YMnCo3B [#191], (11-22) face
functional: DFT (r2SCAN)
energy of adsorption of COOH (r²SCAN meta-GGA): -2.35 eV
energy of adsorption of HCOO (r²SCAN meta-GGA): -3.44 eV
r2SCAN adsorption energy difference (COOH minus HCOO): 1.097 eV

schmitterite (uranyl tellurite)
functional: an optimally tuned hybrid with spin-orbit coupling
computed band gap: 4.3 eV

Ti2CN [R-3m]
functional: DFT (PBEsol)
magnetic moment per atom: 0.0 μ_B/atom

Y3CuSn2 [#62], (101) face
functional: r2SCAN+rVV10
electron work function: 3.1 eV

monocalcium aluminate (CaAl2O4) [#14]
functional: DFT (r2SCAN)
magnetic moment per atom: 0.0 μ_B/atom

CdAu2SiSe2S2 [#5]
functional: r2SCAN+rVV10
V/N: 23 Å^3/atom

InSn3Te4 [#123], interstitial H atom
functional: r2SCAN+rVV10
interstitial hydrogen binding energy: -0.93 eV
excess volume of the cell with one added H atom over the pristine cell: 8.3 Å³
Δμ_tot of the cell upon incorporation of a single H atom: 0.00 Bohr magnetons

eta-Ti3NiAl2N, (110) face, spin polarization neglected
functional: DFT (r2SCAN)
surface energy per unit area: 2.4 J/m2